Calculated properties

## Al7ScN8 (Cm), Gd replacing Al, ordered alloy, Wyckoff position 2a, coordinated by 4 N at an average distance of 1.91 Å
r2SCAN meta-GGA results
remark: this charge state isn't settled
nearest-neighbor Gd-N distance (charge state +1): 2.18 angstrom
distance of the Gd atom from the lattice site, charge +1: 0.15 angstrom